DFT results

Compound  Space group  Case  Theory  Remark  Result
Al-terminated CsCl-type NiAl(100) with one adsorbed N atom per cell  -  131 Å² surface cell  LAK + Boltzmann transport  the same calculation in r2SCAN missed its lab check on pure metals  drift-momentum loss fraction 1 − p on electron scattering (specular = 0) 0.393; dρ/d(1/t) per surface in the thick-film limit 4.44 μΩ cm nm; σ_diff per defect 48.8 Å²; defect-induced increase in the resistivity-thickness product, scaled to a defect density of 1 nm⁻² 5.51 μΩ cm nm
Ru(acac)2(CO)2 adsorbed on Ru(0001) precovered with 12.6 Si per nm²  -  1.59 nm² cell, acac: acetylacetonate  rev-vdW-DF2  this method missed its lab check on clean surfaces; the surface itself rearranges; an adsorbed state may be short-lived; the layer has a lower arrangement that the search missed; the search may have missed a lower arrangement of the layer; it binds differently on the clean surface  ΔE_ads relative to the clean surface (positive = weaker adsorption) 2.15 eV
H interstitial near the interface of SiO₂ and Si₀.₇₅Ge₀.₂₅(110) strained to Si  -  0.6 Å into the Si0.75Ge0.25 from interface 2, bonded to 1 O at charge +1, bonded to 1 Si at charge -1  HSE06  one site in one model; its depth differs with its charge; this method missed its lab check; includes rebonding  ΔQ between the relaxed geometries of charge states +1 and -1 6.2 amu^½ Å
the reaction AlBrCl2* → AlCl2* + Br* on Al-terminated Al3Ta(110)  -  -  r2SCAN+rVV10//rev-vdW-DF2  this method puts whole depositions too far uphill  surface reaction energy ΔE, each adsorbate in its own cell 0.48 eV
amorphous 2:3:1 indium-gallium-zinc oxide  -  O atom (bonded to 2 In and 1 Ga at 1.85 to 2.21 Å), quenched sample no. 1, free of defects  LAK on r2SCAN geometries  such values missed their lab check; a learned potential made the glass  electric quadrupole coupling constant C_Q of the O-17 nucleus -4.11 MHz
Y,Ti-codoped polar orthorhombic (Pca2_1) HfO₂ with Y on 6.25% and Ti on 3.12% of the cation sites and compensating vacancies on 1.56% of the O sites  -  no applied stress, one SQS realization with cell contents Hf₂₉Y₂TiO₆₃  r2SCAN  not checked against measurements  lattice parameter a 5.246 Å; unit-cell edge b 5.052 Å; c lattice parameter 5.084 Å
polar orthorhombic (Pca21) Hf0.5Zr0.5O2 with La on 12.5% of the cation sites and compensating vacancies on 3.12% of the O sites  -  (111) film at +2% biaxial strain, one quasi-random Hf14Zr14La4O62 cell  r2SCAN+rVV10  the polar phase is strongly distorted  ECN of La 7.2; average bond length of La 2.448 Å; ECN of Hf 6.5; average bond length of Hf 2.141 Å; ECN of Zr 6.1; average bond length of Zr 2.136 Å
monoclinic HfO₂  P2₁/c  F–H defect pair (F(O)–Hᵢ), ground-state structure at each charge state q  HSE06  its two charges lie on unlike sites or axes; not checked against measurements  charge-state transition level (0/2-) referenced to the VBM 5.53 eV; shift per unit pressure of the (0/-2) defect level measured from the valence band edge, ET − EV 13 meV/GPa; shift per unit pressure of the (0/-2) trap depth measured from the conduction band edge, EC − ET -13 meV/GPa
a-InGaZnO₄ (low density, 5.24 g/cc)  -  O atom (bonded to 3 In; 1.97 Å from the defect) at an O vacancy (charge +2; the missing O was bonded to 3 In and 1 Zn; nearest metals In at 2.4 Å, In at 2.6 Å, Zn at 2.8 Å, In at 3.2 Å and Zn at 3.3 Å)  HSE06 on r2SCAN geometries  such values missed their lab check; a learned potential made the glass; includes a lasting rearrangement of the glass  electric quadrupole coupling constant C_Q of the O-17 nucleus 5.42 MHz
the gas-phase reaction P(OiPr)3 + H2O → P(OH)(OiPr)2 + iPrOH  -  -  transition-state theory on r2SCAN-D4//PBE0-D3(BJ)  not checked against measurements; the barrier from the reactants' complex may be much higher  log10 k_eff (s⁻¹) per molecule at 100 Pa co-reactant pressure and 200 °C -15.0; log10 k_eff (s⁻¹) per molecule at 100 Pa co-reactant pressure and 300 °C -12.1; log10 k_eff (s⁻¹) per molecule at 100 Pa co-reactant pressure and 400 °C -10.0
clean Cu(111)  -  reaction acetone → C3H5O* + H* (by C-H scission), slab cell with a surface area of 0.88 nm²  rev-vdW-DF2//r2SCAN+rVV10  not checked against measurements  reaction energy from the separated reactants to the adsorbed products, with the surface annealed -0.08 eV
face-centered cubic Pt  -  vacancy (Va(Pt)), most stable configuration on the diffusion path  PBEsol  this method missed its lab check  Ω_rel -6.6 Å^3
reaction SbHF(g) → SbH(g) + F(g)  -  -  PBE0-D3(BJ)//ωB97X-D3(BJ)  not checked against measurements  energy required to break the bond at T = 0 K 4.10 eV
perovskite SrTiO₃:Ca (4 Ca_Sr per 8 f.u.)  -  one quasi-random cell, (110) film at +2% biaxial strain, space group P1, pseudocubic axes a ≤ b, single domain at 0 K and fixed strain  LDA  the same calculation in r2SCAN+rVV10 missed its lab check; the perovskite cell's tilts and polarity may come from its cation order; for one orientation of the dopants; the field probably drives it into or near another form; the cell is polar, so this may be a frozen ferroelectric's response; r2SCAN+rVV10 missed a lab check of how strain shifts anatase's soft mode; omits the quantum motion that keeps real SrTiO3 non-polar  out-of-plane induced polarization at 1 MV/cm (softer sense) 16.55 μC/cm2; stored energy density U (E = 1 MV/cm, out of plane, softer polarity) 10.10 J/cm³
clean W(110)  -  reaction Si(nBu)(OH)3 → C4H11O3Si* + H* (by O-H scission; Si(nBu)(OH)3 = butyltrihydroxysilane), slab cell with a surface area of 1.13 nm²  rev-vdW-DF2//r2SCAN+rVV10  r2SCAN+rVV10 missed its lab check on barriers  apparent barrier (transition state vs. separated reactants) -1.23 eV
180° domain wall parallel to (31-40) in AlN (wurtzite, P6_3mc)  -  kinked IDB*, kink spacing 3½ cells, migrating by kink motion, -4% biaxial strain perpendicular to the polar axis  r2SCAN+rVV10  not checked against measurements  domain wall energy 340.1 mJ/m²; domain-wall sideways-motion barrier per unit area (entire wall advancing one step) 224.8 mJ/m²; activationless field for motion of the whole domain wall at 0 K 38 MV/cm; domain-to-domain polarization change, ΔP 310.0 μC/cm2
diamond cubic Si  Fd-3m  Fe on Si's site, in its lowest form at each charge  HSE06  -  variation in defect formation energy with Fermi level at the top of the valence band, charge state +1, isotropic volume change of -1.5% 17 meV; variation in defect formation energy with Fermi level at the top of the valence band, charge state +1, isotropic volume change of +1.5% -20 meV; strain-induced change in formation energy of the defect in charge state +1 with the Fermi level at the valence band maximum, most favourable orientation, (001) biaxial strain of -2% -134 meV; ΔE_form (-1% strain, uniaxial stress ∥ [110], q = +1, EF at VBM, most stable orientation) 29 meV; ΔE_form (+1% strain, uniaxial stress ∥ [110], q = +1, EF at VBM, most stable orientation) -25 meV
polar orthorhombic (Pca21) ZrO₂ with La on 6.25% of the cation sites and compensating vacancies on 1.56% of the O sites  -  biaxially strained (+2%) (001) film, one Zr₃₀La₂O₆₃ special quasi-random supercell, monodomain state, direction 1 the long axis and direction 3 the polar axis, with P measured from fluorite  LDA  not checked against measurements  e33 -2.27 C m⁻²; e31 -2.15 C m⁻²; e32 -1.93 C m⁻²; e15 -0.45 C m⁻²; e24 0.57 C m⁻²
4H-SiC  P6₃mc  H–N defect pair (Hᵢ–Nᵢ), 4H polytype, charge 0, Cs symmetry, local vibrational mode: the 7th highest of 8, in a phonon gap  r2SCAN  its lab check passed, but had no case like this  harmonic wavenumber shift Δν for ¹⁵N-for-¹⁴N substitution at the defect's nitrogen atom -2.2 1/cm
cubic Ni₃Al  Pm-3m  H bound to the Al vacancy, 5 Ni adjacent to H, one Ni atom relocated from its regular position to one of the Al sites  r2SCAN  run without spin, though r2SCAN would give the crystal moments  nearest H–Ni separation 1.75 Å; H offset from the closest perfect-lattice Ni position (a vacancy) 1.70 Å
Yb-doped orthorhombic Pbcn HfO₂ with 6.25% of cation sites doped and charge-compensating O vacancies on 1.56% of O sites  -  no applied stress, one SQS realization with cell contents Hf₃₀Yb₂O₆₃  PBEsol  not checked against measurements  smallest of the three pseudocubic lattice parameters 4.958 Å; intermediate pseudocubic lattice constant 5.190 Å; largest of the three pseudocubic cell lengths 5.644 Å
gaseous AlMe2(OMe)  -  name: methoxodimethylaluminium  PBE0-D3(BJ)//ωB97X-D3(BJ)  not checked against measurements; the ion is at best metastable  adiabatic electron affinity EA_ad 0.00 eV; VDE (anion) 0.77 eV
substitutional chlorine impurity (Cl_O) in an amorphous oxide of In and Ga in the atomic ratio 1:1  -  O site, first coordination shell in the undefected structure: 2 Ga (1.84, 1.86 Å) + 1 In (2.08 Å)  r2SCAN  a learned potential made the glass; not checked against measurements; one site in one model; in a larger cell the conduction band may take its electrons; the ion has left its site, so it's more like an interstitial near a neutral vacancy; includes a lasting rearrangement of the glass  charge-state transition level (+/-) under the CBM -1.23 eV
SiH₂* on Mo(110)  -  -  r2SCAN+rVV10//rev-vdW-DF2  the same calculation in rev-vdW-DF2 missed its lab check  formation energy with SiH₄(g) and H₂(g) as reference states -2.00 eV